{"formula": "cubic boron nitride", "sg": "F4̄3m", "case": "Pt_B, using elemental reference phases for the atomic chemical potentials", "xc": "rev-vdW-DF2 with HSE06 band edges", "remark": "not converged with the cell's size; not checked against measurements", "defect formation energy at mid-gap [eV]": 13.30, "stable charge state q at midgap EF [e]": 0.00}
{"formula": "amorphous TiSi2O6", "case": "one HCl molecule, at one cell's lowest site, centred 2.75 Å from the nearest atom of the undisturbed glass, closest contact H to O 1.65 Å", "xc": "r²SCAN on r²SCAN+rVV10 geometries", "remark": "not checked against measurements; a learned potential made the glass; bonds of the glass change; for the intact gas, which may also react with the glass", "dissolution energy (referenced to the free gas, negative if favorable) [eV]": -0.25}
{"formula": "missing N atom near the interface of a SiO₂ film on GaN(11̄00)", "case": "distance from interface 1 into GaN = 3.3 Å, 4 bonds to Ga", "xc": "TASK", "remark": "one site in one model; the same calculation in HSE06 missed its lab check", "+3/+1 trap level above the GaN valence band edge [eV]": 0.09, "+1/0 trap level above the GaN valence band edge [eV]": 2.65, "0/-1 trap level above the GaN valence band edge [eV]": 2.77}
{"formula": "reaction Sc(acac)3(g) + SiHCl3(g) → ScSi(s) + 9/2 C2H2(g) + 6 CO(g) + 5 H2(g) + 3 HCl(g)", "case": "acac: acetylacetonate", "xc": "rev-vdW-DF2", "remark": "this method missed its lab check, putting depositions too far uphill", "reaction energy without zero-point or thermal corrections [eV]": 27.18, "Gibbs free energy change at 200 °C for gaseous reactants and products each at 1 bar [eV]": 13.51, "Gibbs free energy change at 300 °C for gaseous reactants and products each at 1 bar [eV]": 11.11, "Gibbs free energy change at 400 °C for gaseous reactants and products each at 1 bar [eV]": 8.69}
{"formula": "amorphous Ga-Zn mixed oxide with a molar Ga-to-Zn ratio of 1:5", "case": "Zn atom (bonded to 4 O at 1.94 to 1.97 Å), quenched structure 7, no defects", "xc": "HSE06 on r²SCAN geometries", "remark": "such values missed their lab check; a learned potential made the glass", "⁶⁷Zn quadrupole coupling constant (C_Q) [MHz]": -9.7}
{"formula": "cubic gallium(III) arsenide", "case": "Zn_Ga-V_As associate, total spin moment of 0 μB in the +2 charge state and 1 μB in the +1 charge state", "xc": "DD-r²SCAN", "remark": "one charge is never the lowest (negative U)", "ΔQ (+2/+1) [amu^½ Å]": 5.57, "max. atomic displacement, +2/+1 [angstrom]": 0.58}
{"formula": "Al vacancy near the interface of SiO₂ on polar Al₀.₂₅Ga₀.₇₅N surfaces", "case": "1.4 Å deep in Al₀.₂₅Ga₀.₇₅N from interface 2, the N-polar (0001̄) face of Al₀.₂₅Ga₀.₇₅N in contact with SiO₂, 4-fold N coordinated", "xc": "r2SCAN", "remark": "one site in one model; the defect moves or rebonds away from this site; includes a wider rearrangement of the stack; not converged with the cell's size; the same calculation in HSE06 missed its lab check", "+3/+2 trap level above the Al₀.₂₅Ga₀.₇₅N valence band edge [eV]": 0.40, "+2/+1 trap level above the Al₀.₂₅Ga₀.₇₅N valence band edge [eV]": 0.54}
{"formula": "m-hafnium dioxide", "case": "La_Hf-Sn_Hf associate, charge -1, atom: O with 3 Hf at 2.04 to 2.16 Å, 2.7 Å from the defect", "xc": "r2SCAN", "net Bader charge on O in the ground state [e]": -1.32, "O Bader charge variation ΔQ with respect to the perfect lattice [e]": 0.03}
{"formula": "amorphous form of In₂O₃", "case": "O atom (neighbours In at 2.10 Å (which has 6 O), In at 2.18 Å (5 O), In at 2.21 Å (5 O), In at 2.24 Å (6 O)), non-defective cell, melt-quench realization 7, spectrum broadened by 1 eV, photon energies calibrated using the experimental ZnO peak", "xc": "r²SCAN with half a core hole", "remark": "such values missed their lab check; a learned potential made the glass", "O K-edge XANES onset energy at σ = 0.25 Mb [eV]": 531.39, "O K-edge XAS intensity-weighted average energy (IWAE, 528–548 eV) [eV]": 538.42, "location of the 1st of 2 maxima in the O K-edge absorption cross-section [eV]": 534.2, "photon energy of O K-edge absorption peak 2 of 2 [eV]": 537.9}
{"formula": "gaseous NiO", "case": "name: nickel monoxide", "xc": "G0W0@ωB97X-D3(BJ)//ωB97X-D3(BJ)", "remark": "not checked against measurements", "negative of the energy of occupied level 1 relative to vacuum, counted from the highest, degenerate levels grouped [eV]": 8.8, "negative of the energy of occupied level 2 relative to vacuum, counted from the highest, degenerate levels grouped [eV]": 9.7, "negative of the energy of occupied level 3 relative to vacuum, counted from the highest, degenerate levels grouped [eV]": 9.9, "negative of the energy of occupied level 4 relative to vacuum, counted from the highest, degenerate levels grouped [eV]": 10.3, "negative of the energy of occupied level 5 relative to vacuum, counted from the highest, degenerate levels grouped [eV]": 10.5, "negative of the energy of occupied level 6 relative to vacuum, counted from the highest, degenerate levels grouped [eV]": 11.0}
{"formula": "bare wurtzite ZnO(10-10)", "case": "ordered monolayer of the amine C10H6F17N (R-NH2 → RNH2*, R = 1H,1H,2H,2H-perfluorodecyl)", "xc": "rev-vdW-DF2", "remark": "not checked against measurements; a small difference, which magnifies errors", "differential reaction energy per molecule from 1.99 to 2.39 molecules/nm² (negative = favorable) [eV]": -2.1, "differential reaction energy per molecule from 2.39 to 2.98 molecules/nm² (negative = favorable) [eV]": -2.0}
{"formula": "Sn–N bond breaking by OH⁻(aq) in the Sn(OH)₃-NHSn(OH)₃ cluster model of an oxidized Sn nitride surface", "case": "hydrolysis in 1 M etchant with 3 extra explicit solvent waters", "xc": "B3LYP-D4/C-PCM", "remark": "this method missed its lab check; the metal has fewer neighbors than in many solids, so may react far more easily than its film; the metal may hold too few waters; ωB97M-V's barriers on metals are below measured ones; forms with a further bridge, which can be much lower, were left out", "free energy rise between the two structures that determine the ωB97M-V barrier (25 °C) [kJ/mol]": 66.5}
{"formula": "polar orthorhombic (Pca21) Hf₀.₅Zr₀.₅O₂ with Be on 3.12% of the cation sites and compensating vacancies on 1.56% of the O sites", "case": "biaxially strained (+2%) (001) film, single Zr₁₆Hf₁₅BeO₆₃ SQS, coherent polarization reversal by exchange of the polar and nonpolar spacer layers", "xc": "r2SCAN", "remark": "not checked against measurements", "polarisation switching barrier [meV per formula unit]": 22.2, "reaction energy of polarization switching, E_final − E_initial, without dopant rearrangement [meV per formula unit]": -4.8, "ferroelectric polarization Ps along c, half of the total reversal 2P_s [μC/cm2]": 37.6}
{"formula": "AlAs", "sg": "F-43m", "case": "in shear on (001) along [110], other stresses relaxed", "xc": "r2SCAN", "separation of the aluminum–arsenic neighbours most extended by the load when sheared to 17.5% strain [angstrom]": 2.565, "separation of the aluminum–arsenic neighbours most extended by the load when sheared to 21% strain [angstrom]": 2.595, "separation of the aluminum–arsenic neighbours most extended by the load when sheared to 24.5% strain [angstrom]": 2.629, "separation of the aluminum–arsenic neighbours most extended by the load when sheared to 28% strain [angstrom]": 2.669, "separation of the aluminum–arsenic neighbours most extended by the load when sheared to 31.5% strain [angstrom]": 2.721, "separation of the aluminum–arsenic neighbours most extended by the load when sheared to 35% strain [angstrom]": 2.778}
{"formula": "monoclinic indium gallium zinc oxide", "sg": "P2/m", "case": "W_In-V_Ga associate, Ga and Zn ordered in rows, charge -1, spin 1/2, on the In site with 6 O at a mean 2.19 Å, about C1 symmetry, nucleus: O with 1 W at 2.00 Å, 1 Ga at 2.09 Å and 2 In at 2.27 to 2.31 Å, 2.0 Å from the atom with the most spin", "xc": "PBEsol on HSE06 geometries", "remark": "sensitive to the k-mesh", "¹⁷O hyperfine coupling (Axx + Ayy + Azz)/3 [MHz]": -2.65, "¹⁷O anisotropic hfi parameter (A∥ − a)/2 [MHz]": -4.63, "N↑ − N↓ in the atom's Voronoi cell [electrons]": 0.044}
{"formula": "hexagonal gallium(III) nitride", "case": "Fe_Ga-Nᵢ associate, charge -1, spin 3/2, about Cs symmetry, nucleus: Ga with 4 N at 1.86 to 1.94 Å, 3.35 Å from the atom with the most spin, mean of 2 alike", "xc": "HSE06", "remark": "the isotropic part lacks core polarization", "Fermi contact term for ⁶⁹Ga [MHz]": 17.6, "Ga-69 dipolar hyperfine constant A_dip (A∥ = A_iso + 2A_dip) [MHz]": 1.13}
{"formula": "antiferrodistortive strontium titanium oxide", "case": "Cd_Ti, charge -1, spin 1/2, about C1 symmetry, nucleus: O with 1 Ti at 1.79 Å, 1 Cd at 2.15 Å and 4 Sr at 2.62 to 2.99 Å, 4.87 Å from the atom with the most spin", "xc": "HSE06", "remark": "this charge is never the stable one; some of the distortion may be the host's own", "p-projected spin magnetization within the atom's PAW sphere [electrons]": 0.010}
{"formula": "GaP (F-43m) with In on 3.12% of the Ga sites (7.7×10²⁰ cm⁻³)", "case": "periodic array of neutral dopants, at the undoped r2SCAN lattice, no spin-orbit coupling", "xc": "r2SCAN", "remark": "not checked against measurements", "free carriers per dopant in the host bands": 0.00}
{"formula": "3C-carborundum", "sg": "F4̄3m", "case": "Sn_C, defect conc. 1E20/cm3, q = +3, 3 unpaired e⁻, excl. free-carrier scattering", "xc": "PBEsol (partly with r²SCAN force constants) + T-matrix and Boltzmann transport", "remark": "the same calculation in r2SCAN missed its lab check on dopants that give free carriers; the defect's scattering is probably a little low; leaves out scattering by the defect's spin or reorientation; may not be converged in the phonon mesh; from a small supercell, whose images affect the defect strongly", "lattice thermal conductivity at 300 K with a boundary scattering length of 20 nm [W/m-K]": 27.1, "lattice thermal conductivity at 300 K with a boundary scattering length of 100 nm [W/m-K]": 57.0, "lattice thermal conductivity at 300 K with a boundary scattering length of 1000 nm [W/m-K]": 90.9}
{"formula": "amorphous In-Ga-Zn-O (In:Ga:Zn = 2:1:3)", "case": "Zn atom (bonded to 4 O; 3.49 Å from the defect) at an O vacancy (charge +2; the missing O was bonded to 2 In and 1 Zn; nearest metals Zn at 2.1 Å, In at 2.4 Å, In at 2.8 Å, Zn at 3.1 Å and Zn at 3.1 Å)", "xc": "r2SCAN", "remark": "such values missed their lab check; a learned potential made the glass; includes a lasting rearrangement of the glass", "⁶⁷Zn quadrupole coupling constant (C_Q) [MHz]": 13.2, "ηQ": 0.19}
{"formula": "the reaction MoO2Cl2* → MoOCl2* + O* on Mo(321) precovered with 7.2 CH3 per nm²", "case": "1.11 nm² cell", "xc": "rev-vdW-DF2", "remark": "this method missed its lab check on clean surfaces' barriers; the layer rearranges into a higher form than its reference, and a lower one may exist; the saddle has no imaginary mode on a rigid slab; the search may have missed a lower arrangement of the layer", "activation energy (Ea) relative to the adsorbed reactant state [eV]": 0.42}
{"formula": "unsupported 5-cation-layer Hf₀.₅Zr₀.₅O₂ (211) slab cleaved from the antipolar Pbca phase", "case": "Miller indices referred to a 10.0 × 5.2 × 5.1 Å cell, alternating Hf and Zr planes, under +3% biaxial strain, clean surfaces", "xc": "one-shot HSE06 on r²SCAN+rVV10 orbitals and geometries", "remark": "not checked against measurements; it may have no barrier to the lower form; only metastable; the k-mesh can miss a band edge", "E_vac − E_VBM at the surface with the higher E_vac [eV]": 7.77, "ionization energy of the surface with the lower vacuum level [eV]": 7.69, "electron affinity (EA) at the higher-vacuum-level face [eV]": 2.20, "χ (surface with lower E_vac) [eV]": 2.12, "calculated band gap (counting any surface states) [eV]": 5.57}
{"formula": "N on Si's site with added H near the interface of SiO2 on Si(001) (model 2)", "case": "8.3 Å into the Si from interface 1", "xc": "r2SCAN", "remark": "one site in one model; the passivant doesn't stay bonded at the defect; not checked against measurements", "energy released on binding a free H atom, with the defect in charge state 0 both before and after [eV]": 2.96, "energy gained on binding a free hydrogen atom when the Fermi level lies at the valence band maximum of silicon [eV]": 2.88, "Eb vs. free H atom (EF at Si midgap, positive if bound) [eV]": 2.96, "H binding energy with respect to the isolated atom, Fermi energy at the conduction-band edge of Si (positive if binding is favourable) [eV]": 2.88}
{"formula": "(0001) surface of β-Si₃N₄ terminated by F (6.0 nm⁻²) and NH (6.0 nm⁻²)", "case": "etch step (*N)2SiF2 + HCl(g) → (*N)SiClF2 + *NH (HCl breaking the Si-N back bond; once the site has reacted with 1 HF; the site also has a dative bond to *NH2), 1.50 nm² surface cell", "xc": "RPBE//r²SCAN+rVV10", "remark": "r2SCAN+rVV10 missed its lab check on barriers; other bonds change too", "reverse activation barrier [eV]": 3.93}